Computed values

When the open step along [11-2] on the (111) surface of CoSi2 (fluorite structure, unreconstructed, terrace ending in a whole Si-Co-Si layer, one layer high, from the vicinal (375) surface with terraces 9.4 Å wide, third lowest-energy edge termination in PBEsol at midway chemical potentials, whose least coordinated atom is Co with 4 neighbours, with 1 fewer Si atom per period than the crystal and its terraces would have) is calculated with DFT-PBEsol, the E_step(unrelaxed) − E_step(relaxed) per step period is 165 meV, the excess broken bonds over the flat terrace per repeat unit of the step edge (bond length ≤ 2.76 Å) is 4, the period along the step edge is 6.51 Å and the ledge height is 3.07 Å. We ran r2SCAN+rVV10//rev-vdW-DF2 on NbI* → Nb* + I* on Si-terminated NbSi2(10-12) (remark: this method puts whole depositions too far uphill; the surface itself rearranges) and found that its reaction energy relative to isolated adsorbed species, without coadsorbate interactions is 0.43 eV. We ran PBEsol on HSE06 geometries on a carbon–vacancy defect pair (C_{Al}–V_{Al}) in alpha-Al2O3 (charge +1, spin 3/2, about C1 symmetry, nucleus: Al with 6 O at 1.89 to 1.95 Å, part of the defect, 3.71 Å from the atom with the most spin) (remark: a state with opposed spins is lower; the ground state is unsure; the isotropic part lacks core polarization) and found that its ²⁷Al Fermi contact coupling A_iso is -0.23 MHz and its ²⁷Al anisotropic hyperfine constant b (A∥ = a + 2b) is 0.15 MHz. We ran DD-RSH-CAM on substitutional zinc on the silicon site in alpha-Si3N4 (on the 6c site with 4 N neighbours at a mean 1.73 Å) (remark: this charge state isn't settled) and found that its Zn–N nearest-neighbour bond length for charge 0 is 1.89 Å, its Zn off-site displacement, q = 0 is 0.04 Å, its Zn–N nearest-neighbour bond length for charge -1 is 1.90 Å, its Zn off-site displacement, q = -1 is 0.07 Å, its Zn–N nearest-neighbour bond length for charge -2 is 1.93 Å and its Zn off-site displacement, q = -2 is 0.04 Å. We ran DFT-HSE06 on a gold–fluorine defect pair (Au_{Si}–F_{i}) in Si (charge 0, spin 1, about Cs symmetry, nucleus: Au with 5 Si at 2.41 to 2.96 Å and 1 F at 2.50 Å, part of the defect, 2.41 Å from the atom with the most spin) (remark: transition-metal guests' couplings missed their lab check; the ground state is unsure; the orbital term is left out, and may be large) and found that its smallest-magnitude principal value of the ¹⁹⁷Au hyperfine tensor is -64.1 MHz, its intermediate-magnitude principal value of the ¹⁹⁷Au hyperfine tensor is -64.4 MHz, its A(¹⁹⁷Au) principal value (largest in magnitude) is -88.9 MHz and its core-polarization part of the isotropic ¹⁹⁷Au hyperfine coupling is -3.38 MHz. We ran LAK on r2SCAN geometries on a Zn atom (bonded to 4 O at 1.91 to 2.06 Å) in amorphous oxide of In and Zn in the atomic ratio 1:1 (defect-free, quenched sample 4) (remark: such values missed their lab check; a learned potential made the glass) and found that its C_Q(⁶⁷Zn) is 22.8 MHz. We ran DFT-r2SCAN on an O atom (bonded to 1 Ga and 2 Zn; 3.52 Å from the defect) at interstitial H (charge +1; as a hydroxyl; nearest metals Zn at 2.5 Å, In at 2.7 Å, Ga at 3.2 Å, Ga at 3.4 Å and Zn at 3.5 Å) in low-density amorphous InGaZnO4 (5.24 g/cm³) (remark: such values missed their lab check; a learned potential made the glass) and found that its oxygen-17 quadrupolar coupling C_Q is 5.48 MHz and its electric field gradient asymmetry parameter is 0.21. We ran r2SCAN + transition-state theory on V_O defect in amorphous In-Ga oxide, In/Ga = 1/1 (180-atom sample no. 7) (remark: a learned potential made the glass; not checked against measurements; corrected for the glass's own relaxation) and found that its log₁₀(D / cm² s⁻¹) in charge state +2 at 100 °C is -19.6, its log₁₀(D / cm² s⁻¹) in charge state +2 at 200 °C is -16.0, its log₁₀(D / cm² s⁻¹) in charge state +2 at 300 °C is -13.8 and its log₁₀(D / cm² s⁻¹) in charge state +2 at 400 °C is -12.2. When a gain peak (mostly the antisymmetric deformation of CH3 bonded to O) in the infrared difference spectrum (after less before, reacting groups only, field normal to the surface, 20 cm-1 line width) of the step O-H* + Hf(MeCp)2Me(OMe) → O-Hf(MeCp)2(OMe)* + CH4 on Q³ α-cristobalite SiO2(101) surface (4.9 SiOH nm⁻²) (1.6 nm² cell) is calculated with r2SCAN+rVV10 (remark: such values missed their lab check in r2SCAN+rVV10; the product may have lower forms), the harmonic vibrational frequency is 1491 cm-1. When the surface reaction CH3N(CH2)CH3_ads → CH3N(CH2)CH2_ads + H_ads on single-crystal Pt(111) is calculated with RPBE//rev-vdW-DF2, the E_a from the adsorbed reactant is 0.58 eV. We ran rev-vdW-DF2 on the reaction Sc(C2H5)Cl2* + H* → ScCl2* + C2H6* on the Al/Sc-terminated Al3Sc(111) surface (remark: this method puts whole depositions too far uphill) and found that its reaction energy relative to isolated adsorbed species, without coadsorbate interactions is -0.03 eV. When F on O's site in amorphous In-Ga-Zn oxide (In:Ga:Zn = 3:1:2) (at an O site originally bonded to In at 2.10 Å, In at 2.18 Å, In at 2.21 Å, In at 2.27 Å, Fermi level at the conduction band minimum, against ½F2 and ½O2) is calculated with DD-PBE0 (remark: a learned potential made the glass; not checked against measurements; one site in one model; includes a lasting rearrangement of the glass), the defect formation energy, q = -1 is 1.17 eV. When an unsupported 8-cation-layer ZrO2 (110) slab cleaved from the monoclinic P21/c phase (at -3% biaxial strain, bare) is calculated with PBEsol on r2SCAN+rVV10 geometries (remark: not checked against measurements), the γ_surf (mean of both faces, relative to the equally strained crystal) is 1.52 J m-2, the total energy referenced to the zero-strain bulk monoclinic phase (space group P21/c) is 486.6 meV per cation, the energy of the equally strained parent crystal relative to the unstrained bulk monoclinic (P21/c) phase is 56.6 meV per cation and the magnitude of the vacuum-level offset between the two faces is 0.00 eV. When gaseous SnC3ClH7O in the saturated vapor over solid Sn2(OiPr)2Cl2 (molecular crystal, space group P21/c, 2 formula units per primitive cell) is calculated with r2SCAN-D4//rev-vdW-DF2 (remark: the same calculation in rev-vdW-DF2 missed its lab check on differences between like compounds; melting and decomposition are ignored; this method overstates metal-organics' vapor pressures, on average over tenfold; the molecule's bonding changes as it leaves the crystal), the mole fraction x at the 1 Torr vapor-pressure temperature is 1e-05. We ran transition-state theory on r2SCAN+rVV10 on the reaction Mo(CO)6 → Mo(CO)5* + CO on amorphous Si2N2O with 1.7 NH2, 3.4 OH and 3.4 NH per nm² (1.18 nm² cell, gas at 10 Pa) (remark: this method missed its lab check on sticking probabilities; its edge-sharing tetrahedra may be unusually reactive; one patch of a glass that a learned potential made; the slab has a lower form) and found that its Arrhenius activation energy of the surface reaction starting from the adsorbed state at 250 °C is 1.18 eV, its log10 of the first-order pre-exponential factor for reaction of the adsorbed species in s⁻¹ at 250 °C is 13.1, its common logarithm of the forward reaction rate coefficient (per second, from the adsorbed state) at 250 °C is 1.7, its log10 of the reverse rate constant in s⁻¹ at 250 °C is 8.4 and its log10 of the fraction of impinging molecules that react at 250 °C is -10.2. When a C atom (bonded to H, 2 C and Co; one of 5 alike) of gaseous dicarbonyl(cyclopentadienyl)cobalt (CoCp(CO)2) (isolated molecule) is calculated with r2SCAN+rVV10, the C-H bond distance is 1.08 Å, the smallest bonded C–C distance is 1.40 Å, the longest C–C bond is 1.44 Å and the C-Co bond distance is 2.09 Å. When a hydrogen–hydrogen defect pair (H_{i}–H_{i}) in GaAs (charge 0, Cs but nearly D2d symmetry) is calculated with HSE06 at r2SCAN's lattice, the bond length r(H–H) in the defect center (64-site supercell, one k point) is 0.754 Å. When the reaction N2H4* → 2 NH2* on Ir(111) precovered with 13.6 F per nm² (1.03 nm² cell) is calculated with optB88-vdW//rev-vdW-DF2 (remark: the same calculation in rev-vdW-DF2 missed its lab check on clean surfaces' barriers; any barrier to entering the layer is left out; no saddle, and the path may rise further), the maximum energy along the proposed reaction path, relative to the gas-phase reactant is -3.72 eV. When atomic bromine on the bare TiN(100) surface (coverage 0.86 per nm²) is calculated with r2SCAN+rVV10, the min. d(Br–Ti), adsorbate Br to surface Ti is 2.54 Å. We ran DFT-r2SCAN on a Ga atom (bonded to 5 O; 2.92 Å from the defect) at interstitial H (charge +1; as a hydroxyl; nearest metals Ga at 2.3 Å, Ga at 2.6 Å, Ga at 2.7 Å, Ga at 2.8 Å and Ga at 2.9 Å) in amorphous Ga2O3 (a-Ga2O3) (remark: not checked against measurements; a learned potential made the glass; includes a lasting rearrangement of the glass; without the cell's charged background, about 0.2 eV higher per unit of positive charge; with the core hole its sign may differ) and found that its initial-state chemical shift of the Ga 1s binding energy from its mean in the defect-free film is 0.35 eV and its initial-state gallium 1s core-electron binding energy minus that of the same atom without the defect is 0.04 eV. We ran transition-state theory with Eckart tunneling on PW6B95-D3(BJ)//ωB97X-D3(BJ) on the reaction of Ir(CH2CHCH2)(CO)3 with HI to form IrI(CO)3 and CH3CHCH2 in the gas phase (remark: the same calculation in ωB97M-V missed its lab check on rates; part of the path wasn't followed, so the barrier may be higher) and found that its log10 of the bimolecular rate constant in cm³/(molecule·s) at 100 °C (high-pressure limit) is -17.0, its log10 of the bimolecular rate constant in cm³/(molecule·s) at 200 °C (high-pressure limit) is -16.3, its log10 of the bimolecular rate constant in cm³/(molecule·s) at 300 °C (high-pressure limit) is -15.8 and its log10 of the bimolecular rate constant in cm³/(molecule·s) at 400 °C (high-pressure limit) is -15.4. We ran rev-vdW-DF2 on SiCl3OC(CH3)(CHC(CH3)(O))_ad → acac_ad + SiCl3_ad on RhSi(011) (MnP prototype, Si termination, b < a < c) (acac: acetylacetonate) (remark: this method missed its lab check; a lower, chelated state may have been missed) and found that its E_a from the adsorbed reactant is 1.62 eV. When the VN(001)/wz-AlN(0001)/VN(001) stack in short circuit (8 cation planes thick, rock-salt VN strained to fit the film, abrupt single-domain model) is calculated with r2SCAN+rVV10 (remark: not checked against measurements; the electrode is strained by up to 7.3%; an electrode reconstructed), the out-of-plane polarization at the film center normalized to the bulk value is 100 %. When the reaction CH3NCH2* → CH3NCH* + H* on Al-terminated Al3Ta(110) is calculated with harmonic transition-state theory on RPBE//rev-vdW-DF2 (remark: a lower minimum than the products' lies just after the saddle), the log10 k_b (s⁻¹ per site, unit coverages) at 300 °C is 6.9.